First-principles data

| Compound | System | Method | Remark | Thermochemical reaction threshold ΔE(0 K) [eV] |
|---|---|---|---|---|
| gas-phase dissociative ionization e⁻ + Al(hfac) → Al⁺ + hfac + 2 e⁻ | hfac: hexafluoroacetylacetonato | r²SCAN-D4//ωB97X-D3(BJ) | not checked against measurements | 11.34 |
| the gas-phase ion-pair formation e⁻ + AlH(CF3) → Al(CF3)⁺ + H⁻ + e⁻ | - | B2GP-PLYP-D3(BJ)//ωB97X-D3(BJ) | not checked against measurements | 9.96 |
| gas-phase ion-pair formation e⁻ + LaMe2(OH) → LaMe(OH)⁺ + CH3⁻ + e⁻ | - | B2GP-PLYP-D3(BJ)//ωB97X-D3(BJ) | not checked against measurements | 7.72 |
| dissociative ionization of gaseous LuS by electron impact to form Lu⁺ + S + 2 e⁻ | - | ωB97M-V//ωB97X-D3(BJ) | not checked against measurements | 10.26 |
| gas-phase dissociative electron attachment e⁻ + SeCl(OiPr) → Se(OiPr) + Cl⁻ | - | CCSD(T)//ωB97X-D3(BJ) | not checked against measurements | -0.91 |
| gas-phase ion-pair formation e⁻ + YCl2(SMe) → YCl2⁺ + SMe⁻ + e⁻ | - | B2GP-PLYP-D3(BJ)//ωB97X-D3(BJ) | not checked against measurements | 8.62 |
| gas-phase dissociative ionization e⁻ + Ir(MeCp)(C2H4)2 → Ir(MeCp)(C2H4) + C2H4⁺ + 2 e⁻ | - | B2GP-PLYP-D3(BJ)//ωB97X-D3(BJ) | not checked against measurements | 12.49 |
| reaction AuBr₃(g) + e⁻ → AuBr₂⁻(g) + Br(g) | - | r²SCAN-D4//ωB97X-D3(BJ) | not checked against measurements | -2.94 |
| reaction CoF(CO)(g) + e⁻ → CoF⁻(g) + CO(g) | - | B2GP-PLYP-D3(BJ)//ωB97X-D3(BJ) | not checked against measurements | 0.96 |
| gas-phase dissociative electron attachment e⁻ + GeMeI2 → GeMeI + I⁻ | - | CCSD(T)//ωB97X-D3(BJ) | not checked against measurements | -1.54 |
| gas-phase ion-pair formation e⁻ + Te(SiMe3)2 → Te(SiMe3)⁻ + SiMe3⁺ + e⁻ | - | CCSD(T)//ωB97X-D3(BJ) | not checked against measurements | 6.98 |
| the gas-phase dissociative ionization e⁻ + Ir(N2) → Ir + N2⁺ + 2 e⁻ | - | ωB97M-V//ωB97X-D3(BJ) | not checked against measurements | 16.77 |
| gas-phase dissociative ionization e⁻ + TeEtCl → TeEt + Cl⁺ + 2 e⁻ | - | ωB97M-V//ωB97X-D3(BJ) | not checked against measurements | 15.64 |
| loss of Cl⁻ from ReCl₃ on gas-phase electron attachment to leave neutral ReCl₂ | - | CCSD(T)//ωB97X-D3(BJ) | not checked against measurements | -0.38 |
| loss of Cl⁻ from TeCl(SH) on gas-phase electron attachment to leave neutral Te(SH) | - | CCSD(T)//ωB97X-D3(BJ) | not checked against measurements | -0.97 |
| gas-phase dissociative ionization e⁻ + GeF4(thf) → GeF4⁺ + THF + 2 e⁻ | thf: tetrahydrofuran | ωB97M-V//ωB97X-D3(BJ) | not checked against measurements | 15.32 |
| gas-phase ion-pair formation e⁻ + SiMe2(OSiMe3) → SiMe(OSiMe3)⁺ + CH3⁻ + e⁻ | - | r²SCAN-D4//ωB97X-D3(BJ) | not checked against measurements | 9.81 |
| the gas-phase ion-pair formation e⁻ + InMe(SH) → InMe⁺ + SH⁻ + e⁻ | - | ωB97M-V//ωB97X-D3(BJ) | not checked against measurements | 6.97 |
| gas-phase dissociative ionization e⁻ + TiH(NHMe)3 → TiH(NHMe)2 + NHMe⁺ (rearranged) + 2 e⁻ | - | ωB97M-V//ωB97X-D3(BJ) | not checked against measurements | 9.44 |
| electron-impact ion-pair formation from gas-phase BCl(OH₂) giving B(OH₂)⁺ and Cl⁻ | - | ωB97M-V//ωB97X-D3(BJ) | not checked against measurements | 7.73 |
| gas-phase electron-impact dissociative ionization e + Fe(CO)₂(NO)₂ → Fe(CO)(NO)₂⁺ + CO + 2e | - | r²SCAN-D4//ωB97X-D3(BJ) | not checked against measurements | 9.54 |
| gas-phase dissociative ionization e⁻ + PdCp(OH) → PdCp + OH⁺ + 2 e⁻ | - | r²SCAN-D4//ωB97X-D3(BJ) | not checked against measurements; a ground state's spin is unsure; a structure keeps a stray imaginary mode | 16.06 |
| gas-phase ion-pair formation e⁻ + ScEtCl2 → ScEtCl⁺ (rearranged) + Cl⁻ + e⁻ | - | B2GP-PLYP-D3(BJ)//ωB97X-D3(BJ) | not checked against measurements | 8.08 |
| loss of Cl⁻ from HfCl(OH)₃ on gas-phase electron attachment to leave neutral Hf(OH)₃ | - | ωB97M-V//ωB97X-D3(BJ) | not checked against measurements | 1.83 |